formula & space group & system & theory & remark & result \\
\hline
Sr2Ca2SbBiO & I4mm & - & PBEsol & without LO-TO splitting & highest zone-center phonon 287 cm-1 \\
tetragonal Cu4Pd4Mn & I4/mmm & - & HISS & - & calculated band gap 0.00 eV \\
orthorhombic ZnRb2Ge & Cmcm & neutral germanium monovacancy (VGe), 32-atom cell & WC & doubtful & net spin moment of the cell 0.000 μB \\
orthorhombic CuAg5Mg2 & Pbam & neutral silver-on-magnesium antisite defect (AgMg), 32-atom cell & r2SCAN & - & mean outward shift of the defect site's first shell of neighbours 0.003 Å; largest shift of a host atom 0.025 Å \\
BaSiTe3 & P-1 & (100) surface, 22.6 Å film & PBEsol+D3(BJ) & - & electron affinity 3.55 eV \\
orthorhombic Au2NbTa & Cmm2 & (010) surface plane, 6.3 Å film & MS-B86bl & - & work function 4.32 eV \\
monoclinic BiAg5Te6 & C2/m & (010) surface plane, 18.6 Å film & SCAN+rVV10 & - & work function 4.91 eV \\
rhombohedral In8PAs7 & R3m & - & BEEF-vdW & - & calculated gap between filled and empty levels 0.000 eV \\
monoclinic Al2Ga3P2Sb3 & Cm & (010) surface plane, 8.3 Å film & N12-SX & - & calculated smallest direct gap 1.598 eV \\
orthorhombic In4AlGaP2Bi4 & C222 & - & LAK & doubtful: it includes the strain energy of another functional's geometry & formation energy -0.12 eV/atom \\
chalcopyrite copper indium disulfide & - & tantalum at the copper position (TaCu), 1 in 8 & r²SCAN+D3(BJ) & doubtful: it includes the strain energy of another functional's geometry & substitution energy 2.87 eV \\
monoclinic Ni7Pt2Co2 & C2/m & (100) surface plane, 11.4 Å film & r2SCAN & - & mean distance to the nearest neighbour 2.433 Å; distance between the film's outermost nuclei 11.07 Å; shortest distance between two atoms 2.356 Å \\
Sr3Ca3Zn4Ga2 & P3m1 & - & MACE-MPA-0 (machine-learned potential) & - & volume 27.6 Å³/atom \\
tetragonal MnK2I5 & I4mm & - & HSE06 & - & calculated band gap 0.54 eV \\
monoclinic K5H3F2 & C2/m & (010) surface plane, 3.8 Å film & r2SCAN & - & distance between the film's outermost nuclei 2.395 Å; shortest distance between two atoms 2.488 Å \\
thortveitite-type YDS & - & cadmium at the silicon position (CdSi), 1 in 6 & LDA & doubtful: it includes the strain energy of another functional's geometry & substitution energy 11.55 eV \\